Simulation summary

r²SCAN predicts that Co4CuPd in P-6 (under uniaxial strain of +0.8% in the [11-20] direction) has a net spin moment of 1.3 μB/atom. PET-OMat-S (machine-learned potential) gives PtS in F-43m a formation enthalpy of 0.0 eV per atom. When PtS (cooperite, P42/mmc) is measured, the formation enthalpy is -81.6 kJ/mol. MACE-MPA-0 (machine-learned potential) gives Gd2CoAl4Ge2 in I4/mmm a cell volume per atom of 19 Å³ per atom. HSE predicts that Cr3Mo3Sn2 in R-3 has a calculated band gap of 0.0 eV. HISS predicts that CuAuInAlTe4 in I-4 (+1.6% biaxial strain in the (110) plane, other dimensions held) has a calculated band gap of 1.0 eV. GGA-PBEsol predicts that As2CsMg3PZn in Pmm2 ((010) biaxial strain, ε = -1%) has an electron effective mass of 0.30 m_e. PET-OMat-S (machine-learned potential) gives Ru2CoPt4Ag in P4/mmm a lowest optical-branch frequency at the BZ center (negative for an imaginary mode) of 78.61 cm^-1. r²SCAN gives MoTa3W2 in Cmmm a d_max from W to its first coordination shell of 2.802 Å. PBEsol+DMFT gives Mn2Pd3Ge in P-3m1 (at 6 GPa) a largest paramagnetic-state d-shell local moment at long times of 3.925 μ_B and a maximum instantaneous local moment of a d shell of 4.010 μ_B. WC gives Ba2Ni3Pt in R-3m a formation enthalpy of -0.2 eV per atom. PET-MAD-S 1.6+D3(BJ) (machine-learned potential) predicts that BaSnF6 in Fm-3m (+0.8% biaxial strain in the (111) plane) has a cell volume per atom of 24 Å³ per atom. GGA-PBEsol predicts that Nb3C4 in Immm has a formation enthalpy of 0.2 eV per atom.